First-principles data

tetragonal ordered SrHf₀.₅Ti₀.₅O₃ in I4/m, tetragonal, (001) biaxial strain, ε = -1% by PBEsol (remark: doubtful) -> effective mass of electrons 0.79 m_0
rhombohedral ordered Sn₀.₁Si₀.₄Ge₀.₅ in R3m, rhombohedral, -1.6% strain applied along the [0001] axis by PBE -> electronic DOS in a window of about ±0.2 eV centered on the Fermi energy 0.055 states/eV per atom
orthorhombic Ca₂GeO₄ in Pbam, orthorhombic by PBE -> compression modulus 126 GPa
rutile TaO₂, 9 GPa by PBEsol -> electronic DOS in a window of about ±0.2 eV centered on the Fermi energy 0.389 states/eV per atom
LiCuBr₂, 2D form, uniaxial strain εyy = +0.5%, y in-plane and ⊥ shortest lattice vector by MACE-MPA-0 (machine-learned potential) -> strain energy 0.057 meV atom⁻¹, uniaxial membrane stress (negative in compression) 0.083 N/m
monoclinic GaAl₂BN₄ in Cm, monoclinic by PBE0@PBE -> calculated smallest direct gap 4.986 eV
hexagonal HfNbN₂ in P-6m2, hexagonal by PBE -> electronic DOS in a window of about ±0.2 eV centered on the Fermi energy 0.349 states/eV per atom, average Fermi velocity 4.543 10⁵ m/s
trigonal AlB₃N₄ in P3m1, trigonal, under biaxial strain of +2% in the (11-20) plane, other dimensions fixed by PET-MAD-S 1.6 (machine-learned potential) -> strain energy 14.16 meV atom⁻¹, average in-plane stress (tensile positive) 15.45 GPa
B-Ta₂O₅ by PBEsol (remark: doubtful: it includes the strain energy of another functional's geometry) -> enthalpy of formation -2.85 eV atom⁻¹ [experimental value: Ta2O5 (phase not stated): formation enthalpy -2047 kJ/mol (298 K)]
monoclinic ordered Ge₁.₅Si₁.₅N₄ in Cc, monoclinic, (100) biaxial strain, ε = +1% by PET-OMAD-S (machine-learned potential) -> strain energy 2.599 meV atom⁻¹, average in-plane stress (tensile positive) 3.635 GPa
tetragonal Pb₂FeNbO₆ in P4/mmm, tetragonal by PBE -> magnetization M 0.37 μB/atom
rhombohedral InGaO₃ in R3c, rhombohedral, (11-20) biaxial strain, ε = -1.5% by GLLB-SC -> effective mass of electrons 0.23 m_0
NbNBr in Pmn21 by rev-vdW-DF2 -> V/N 21.4 Å^3/atom
tetragonal ordered MgZr₀.₅Ti₀.₅O₃ in I4mm, tetragonal by PBEsol (remark: doubtful) -> hole conductivity effective mass (directional harmonic mean) 1.408 m_0
hexagonal Ta₂InSnS₄ in P-6m2, hexagonal, +0.75% strain applied along the [0001] axis by PBEsol -> average lateral strain -0.070 %
trigonal Nb₂CoCuSn₂ in P3m1, trigonal, uniaxially strained by +4.5% along [1-100], zero transverse strain by RPBE -> electronic DOS in a window of about ±0.2 eV centered on the Fermi energy 0.846 states/eV per atom